[MACE-MPA-0 (machine-learned potential)] δ-lithium aluminate, (110) surface plane, 6.9 Å thick film: surface energy σ = 1.78 J/m2
[rSCAN] ordered Mg₀.₄Cd₀.₄Hg₀.₂S (Cm), (010) surface plane, 4.1 Å thick film (remark: doubtful: it includes the strain energy of another functional's geometry): surface energy σ = 0.42 J/m2
[r²SCAN] Pb₄SnSe₄Te (R3̄m), (112̄0) surface plane, 6.5 Å thick film: surface energy σ = 0.50 J/m2
[PET-MAD-S 1.6 (machine-learned potential)] La₃PtCu (C2/m), (010) surface plane, 4.0 Å thick film: surface energy σ = 0.87 J/m2
[AM05] L12 Cu₃Zn, (111) surface plane, 6.3 Å thick film (remark: doubtful: it includes the strain energy of another functional's geometry): surface energy σ = 1.81 J/m2
[r²SCAN+D3(BJ)-ATM] TiNbMo4Ru2 (R-3m), (11-20) surface, 6.6 Å film (remark: doubtful: it includes the strain energy of another functional's geometry): surface energy σ = 2.86 J/m2
[r²SCAN] Sc₃RhAl₃Sn₂ (P6̄2m), (101̄0) surface plane, 6.0 Å thick film: surface energy σ = 1.16 J/m2
[SevenNet-l3i5 (machine-learned potential)] TaNbW6 (Imm2), (010) surface, 6.7 Å film: surface energy σ = 3.02 J/m2
[r²SCAN] NbPdGa (I4mm), (110) surface plane, 10.2 Å thick film: surface energy σ = 1.83 J/m2
[HSE06] ordered In₀.₂Ga₀.₈As₀.₂Sb₀.₈ (R3m), (112̄0) surface plane, 4.3 Å thick film (remark: doubtful: it includes the strain energy of another functional's geometry): surface energy σ = 0.37 J/m2
[PBEsol] ZrMnRh₂ (Fm3̄m), (110) surface plane, 6.6 Å thick film: surface energy σ = 1.99 J/m2
[HSE06] Ba₃Zn₂Ge₄ (C2/m), (110) surface plane, 8.2 Å thick film (remark: doubtful: it includes the strain energy of another functional's geometry): surface energy σ = 0.66 J/m2
[PBEsol] Sc2Rh4Pt2B (I4/mmm), (101) surface, 13.8 Å film: surface energy σ = 2.33 J/m2
[PBEsol] Mn₂GaGe (I4mm), (110) surface plane, 3.8 Å thick film (remark: doubtful): surface energy σ = 1.93 J/m2
[r²SCAN] Ti₂Co (I4/mmm), (100) surface plane, 11.8 Å thick film (remark: doubtful: it includes the strain energy of another functional's geometry): surface energy σ = 2.49 J/m2
[r²SCAN] Ti4VFe5 (P4/mmm), (110) surface, 8.2 Å film (remark: doubtful): surface energy σ = 2.28 J/m2
[r²SCAN] KLi2AcBi2 (P-3m1), (11-20) surface, 7.3 Å film: surface energy σ = 0.63 J/m2
[LDA] double perovskite Ca₂FeReO₆, (010) surface plane, 8.3 Å thick film (remark: doubtful: it includes the strain energy of another functional's geometry): surface energy σ = 1.57 J/m2
[HSE06] WMoGe4 (Cmmm), (010) surface, 8.2 Å film (remark: doubtful: it includes the strain energy of another functional's geometry): surface energy σ = 1.79 J/m2
[PBEsol] ThCrS₃ (Pnma), (001) surface plane, 5.8 Å thick film (remark: not the ground state): surface energy σ = 0.70 J/m2
[PET-OMat-S (machine-learned potential)] CsBiN (C2/m), (110) surface plane, 9.2 Å thick film: surface energy σ = 0.17 J/m2
[PBEsol] TiTa₆W₅ (Immm), (001) surface plane, 6.8 Å thick film: surface energy σ = 3.12 J/m2
[HSE06] Fe₂Co₃Pt₅ (P4/mmm), (110) surface plane, 3.8 Å thick film (remark: doubtful: it includes the strain energy of another functional's geometry): surface energy σ = 2.03 J/m2
[PET-OMAD-S (machine-learned potential)] ordered Mg₀.₄Cd₀.₆S₀.₈Se₀.₂ (R3m), (112̄0) surface plane, 4.1 Å thick film: surface energy σ = 0.39 J/m2
[HISS] CdZn3Se2Te2 (Cm), (010) surface, 8.4 Å film (remark: doubtful: it includes the strain energy of another functional's geometry): surface energy σ = 0.27 J/m2
[r²SCAN] CaZn2GaAl (I-4m2), (100) surface, 8.1 Å film: surface energy σ = 1.07 J/m2
[HSE06] Ba2PN3 (P-1), (001) surface, 12.5 Å film: surface energy σ = 0.80 J/m2
[PBEsol] Hf₂Zr₂NbN₅ (I4mm), (110) surface plane, 4.5 Å thick film: surface energy σ = 1.63 J/m2
[PET-OMat-S (machine-learned potential)] SrAu5Ga (I-4m2), (100) surface, 3.6 Å film: surface energy σ = 0.73 J/m2
[rev-vdW-DF2] Mg₅Rh₆Sn (Cmmm), (010) surface plane, 19.7 Å thick film (remark: doubtful: it includes the strain energy of another functional's geometry): surface energy σ = 1.71 J/m2
[HSE06] RuCoNiAl (I4̄m2), (100) surface plane, 5.4 Å thick film (remark: doubtful: it includes the strain energy of another functional's geometry): surface energy σ = 2.07 J/m2
[r²SCAN] Ca₄Mg (I4/m), (110) surface plane, 20.3 Å thick film: surface energy σ = 0.54 J/m2